Simulation summary

We ran DFT (r2SCAN) on an O atom (neighbours Ga at 1.84 Å (which has 4 O), In at 2.09 Å (4 O), In at 2.14 Å (5 O); 2.75 Å from the defect) at an O vacancy (charge +2; the missing O was bonded to 2 In and 1 Ga; nearest metals In at 2.1 Å, In at 2.3 Å, Ga at 2.7 Å, Ga at 3.3 Å and Ga at 3.9 Å) in low-density a-InGaZnO4 (ρ = 4.75 g/cm³) (remark: such values missed their lab check; a learned potential made the glass) and found that its quadrupole coupling C_Q of ¹⁷O is 6.16 MHz and its field-gradient asymmetry η is 0.33.